Task: estimate the GAM result for MgHg2STe2 (I-4m2, No. 119) (-1% isotropic strain within the (110) plane).
Answer: strain energy per atom 0.877 meV atom⁻¹ and mean in-plane normal stress in the tension-positive convention -0.367 GPa

Task: estimate the MACE-MPA-0 (machine-learned potential) result for Cu3Sr2O5 (Cmmm, No. 65) (+2% isotropic strain within the (010) plane).
Answer: strain energy per atom 5.126 meV atom⁻¹ and mean in-plane normal stress in the tension-positive convention 2.928 GPa

Q: What does DFT-r2SCAN give for Hg3Cd5Se6Te2 (R3m, No. 160) (uniaxial strain ε = +1.5% along [1-100])?
A: The strain energy per atom is 0.802 meV atom⁻¹ and the uniaxial stress (+ tensile, − compressive) is 0.598 GPa.

Q: What does EAM (force field) give for δ-Al3Ni2 (P-3m1) (+4.5% shear strain between [1-100] and [11-20])?
A: The strain energy per atom is 3.888 meV atom⁻¹ and the stress in shear is 2.049 GPa.

Q: What does MACE-MPA-0 (machine-learned potential) give for SnPb7S6Se2 (P2/m, No. 10) (+3% isotropic strain within the (100) plane)?
A: The strain energy per atom is 12.45 meV atom⁻¹ and the mean in-plane normal stress in the tension-positive convention is 2.331 GPa.

Task: estimate the PET-OMAD-S (machine-learned potential) result for Mo2ZnMgO8 (P2, No. 3) ([010]–[001] shear strain: +2.25%).
Answer: strain energy per atom 0.871 meV atom⁻¹ and stress in shear 1.120 GPa

Q: What does DFT-PBEsol give for Zn2CdSeTe2 (P3m1, No. 156) (uniaxial strain ε = -0.75% along [11-20])?
A: The strain energy per atom is 0.299 meV atom⁻¹ and the uniaxial stress (+ tensile, − compressive) is -0.416 GPa.

Q: What does EAM (force field) give for Fe5Ta4Ti (P4/mmm, No. 123) (+1.2% isotropic strain within the (001) plane)?
A: The strain energy per atom is 1.403 meV atom⁻¹ and the mean in-plane normal stress in the tension-positive convention is 1.402 GPa.

Task: estimate the DFT-r2SCAN result for ZnSiO3 (Ibam) (+2% uniaxial strain along [001]).
Answer: strain energy per atom 3.224 meV atom⁻¹ and uniaxial stress (+ tensile, − compressive) 3.789 GPa

Task: estimate the SevenNet-l3i5 (machine-learned potential) result for NiMoNb2Ti2 (P4mm, No. 99) ((110) in-plane biaxial strain of +3%, no out-of-plane cell relaxation).
Answer: strain energy per atom 27.89 meV atom⁻¹ and mean in-plane normal stress in the tension-positive convention 8.714 GPa

Q: What does EAM (force field) give for CuAg4Co3 (P2/m, No. 10) (+1% isotropic strain within the (001) plane)?
A: The strain energy per atom is 2.121 meV atom⁻¹ and the mean in-plane normal stress in the tension-positive convention is 2.299 GPa.

Q: What does MEAM (force field) give for B19 PtV (uniaxial strain ε = +2.4% along [100])?
A: The strain energy per atom is 9.736 meV atom⁻¹ and the uniaxial stress (+ tensile, − compressive) is 8.364 GPa.

Task: estimate the MACE-MPA-0+D3(BJ) (machine-learned potential) result for MoWSn2S8 (P3m1, No. 156) (uniaxial strain ε = -1.5% along [1-100]).
Answer: strain energy per atom 2.176 meV atom⁻¹ and uniaxial stress (+ tensile, − compressive) -2.371 GPa

Q: What does DFT-PBEsol give for SnIn2Pd3Cu3Sb (Pm, No. 6) (+0.5% isotropic strain within the (001) plane) (remark: doubtful)?
A: The strain energy per atom is 0.413 meV atom⁻¹.

Q: What does MACE-MPA-0+D3(BJ) (machine-learned potential) give for HBr phase III ((001) in-plane biaxial strain of +2.4%, no out-of-plane cell relaxation) (remark: doubtful: it relaxed to a cell whose proportions differ from the given one's by over 8%)?
A: The strain energy per atom is 1.161 meV atom⁻¹ and the mean in-plane normal stress in the tension-positive convention is 0.309 GPa.

Q: What does DFT-r2SCAN give for CsLaSTe (R3m) (-1.2% biaxial strain in the (0001) plane)?
A: The strain energy per atom is 2.312 meV atom⁻¹ and the mean in-plane normal stress in the tension-positive convention is -0.787 GPa.

Task: estimate the DFT-PBEsol result for TiSn3S8 (R-3m) (-2% biaxial strain in the (11-20) plane).
Answer: strain energy per atom 5.626 meV atom⁻¹ and mean in-plane normal stress in the tension-positive convention -1.873 GPa

Q: What does CHGNet 0.3.0 (machine-learned potential) give for CuLi2SbS4 (Pc, No. 7) (-2% isotropic strain within the (001) plane)?
A: The strain energy per atom is 1.625 meV atom⁻¹ and the mean in-plane normal stress in the tension-positive convention is -0.586 GPa.

Q: What does vdW-DF2 give for Bi4Cu2Mg2Ba3 (P-3m1, No. 164) (+1% isotropic strain within the (0001) plane)?
A: The strain energy per atom is 1.415 meV atom⁻¹ and the mean in-plane normal stress in the tension-positive convention is 0.683 GPa.

Task: estimate the DFT (LDA) result for Sr4Te3 (R-3m, No. 166) (uniaxial strain ε = -0.8% along [1-100]).
Answer: strain energy per atom 0.193 meV atom⁻¹ and uniaxial stress (+ tensile, − compressive) -0.215 GPa

Task: estimate the MS-B86bl result for orthorhombic tridymite (SiO2) (C2221, No. 20) (uniaxial strain ε = -1% along [100]).
Answer: strain energy per atom 0.557 meV atom⁻¹ and uniaxial stress (+ tensile, − compressive) -0.503 GPa

Task: estimate the r2SCAN-L result for AlTi3 (P63/mmc, No. 194) (-1.2% isotropic strain within the (10-10) plane).
Answer: strain energy per atom 4.299 meV atom⁻¹ and mean in-plane normal stress in the tension-positive convention -2.999 GPa

Task: estimate the DFT-PBEsol result for chalcopyrite CuGaSe2 (I-42d) (+2.4% shear strain between [110] and [001]).
Answer: strain energy per atom 1.599 meV atom⁻¹ and stress in shear 0.985 GPa

Task: estimate the MEAM (force field) result for VCo (Pm-3m, No. 221) (uniaxial strain ε = +0.5% along [110]).
Answer: strain energy per atom 0.200 meV atom⁻¹ and uniaxial stress (+ tensile, − compressive) 1.130 GPa